DFT results

Q: What does RPBE//r2SCAN+rVV10 give for the reaction Hf(hfac)* + Hhfac(g) → Hf(hfac)2* + H* (on O) at a top Hf atom (originally bonded to 5 O) on bare a-HfO2 slab (A = 1.19 nm² per surface cell) (remark: not checked against measurements; a state may be metastable; crowded by its periodic images; one patch of a glass that a learned potential made)?
A: The ligand-uptake reaction energy is 0.91 eV.

Q: What does rev-vdW-DF2//r2SCAN+rVV10 give for the reaction Hf(PMe3)* + PMe3(g) → Hf(PMe3)2* at a top Hf atom (originally bonded to 6 F) on amorphous HfF4 (A = 1.39 nm² per surface cell) (remark: not checked against measurements; a state may be metastable; one site of one small amorphous model)?
A: The ligand-uptake reaction energy is -0.34 eV.

Task: estimate the rev-vdW-DF2//r2SCAN+rVV10 result for the reaction Ga* + F* + CH3OH(g) → Ga(OCH3)* + HF(g) at a top Ga atom (originally bonded to 3 F and 2 O) on fluorinated β-Ga2O3(010) with 11.6 F/nm² (A = 1.37 nm² per surface cell) (remark: not checked against measurements; the surface is metastable, as it has a lower form).
Answer: ligand-uptake reaction energy -0.23 eV

Task: estimate the ωB97M-V//r2SCAN+rVV10 result for the reaction Y(acac)2* + F* + Sn(acac)2(g) → Y(acac)3* + SnF(acac)(g) at a top Y atom (originally bonded to 8 F) on (010) YF3 (A = 1.66 nm² per surface cell) (remark: not checked against measurements; a state may be metastable).
Answer: ligand-uptake reaction energy 0.14 eV

Task: estimate the ωB97M-V//r2SCAN+rVV10 result for the reaction Mg(acac)* + F* + Hacac(g) → Mg(acac)2* + HF(g) at a top Mg atom (originally bonded to 5 F) on (110) MgF2 (A = 1.58 nm² per surface cell) (remark: not checked against measurements; a state may be metastable).
Answer: ligand-uptake reaction energy 0.08 eV

Task: estimate the ωB97M-V//r2SCAN+rVV10 result for the reaction Ni* + Cl* + CH3OH(g) → Ni(OCH3)* + HCl(g) at a top Ni atom (originally bonded to 5 Cl) on NiCl2(10-14) (1.44 nm² cell) (remark: not checked against measurements).
Answer: ligand-uptake reaction energy 0.29 eV

Q: What does ωB97M-V//r2SCAN+rVV10 give for the reaction La(CH3)* + Cl* + CH4(g) → La(CH3)2* + HCl(g) at a top La atom (originally bonded to 8 Cl) on (10-10) LaCl3 (A = 1.96 nm² per surface cell) (remark: not checked against measurements)?
A: The ligand-uptake reaction energy is 3.02 eV.

Task: estimate the rev-vdW-DF2//r2SCAN+rVV10 result for the reaction Zn* + F* + SiCl4(g) → ZnCl* + SiFCl3(g) at a top Zn atom (originally bonded to 4 F and 1 O) on fluorinated wurtzite ZnO(10-10), with 11.9 F per nm² (1.34 nm² cell) (remark: not checked against measurements; the surface is metastable, as it has a lower form).
Answer: ligand-uptake reaction energy -1.03 eV